DFT results

Mo (Im3̄m), (100) cleavage through a layer of substitutional La on Mo sites, La areal density 2.52 nm⁻², i.e. 1 per 4 in-plane primitive cells, uncharged cell, interlayer spacing 1.58 Å at the cut by r2SCAN+rVV10 on r2SCAN geometries (remark: not checked against measurements; r2SCAN probably overstates the clean faces' magnetism) -> change in rigid work of separation per La atom relative to the pure crystal -3.73 eV, rigid-block cohesive strength estimated at the separation of maximum traction in r2SCAN 34.4 GPa, estimated change in peak cohesive stress (σ_max − σ_max,pure)/σ_max,pure at the r2SCAN peak-traction opening -22.9 %